Calculated properties

Crystal; System; Theory; Remark; ¹⁷O quadrupole coupling C_Q (eQV_zz/h) [MHz]
amorphous In2O3; "O atom (bonded to 4 In; 2.89 Å from the defect) at an O vacancy (charge +2; the missing O was bonded to 3 In; nearest metals In at 2.1 Å, In at 2.5 Å, In at 3.3 Å, In at 3.4 Å and In at 3.5 Å)"; HSE06 on r²SCAN geometries; "such values missed their lab check; a learned potential made the glass; includes a lasting rearrangement of the glass"; -4.18
amorphous In-Ga-Zn-O (In:Ga:Zn = 1:4:1); "O atom (bonded to 2 In and 2 Ga; 3.58 Å from the defect) at an O vacancy holding two H (charge +2; as one H on metal and a hydroxyl; the missing O was bonded to 1 In and 2 Ga; nearest metals Ga at 1.6 Å, Ga at 2.0 Å, In at 2.6 Å, Ga at 3.2 Å and Ga at 3.3 Å)"; HSE06 on r²SCAN geometries; "such values missed their lab check; a learned potential made the glass"; 1.69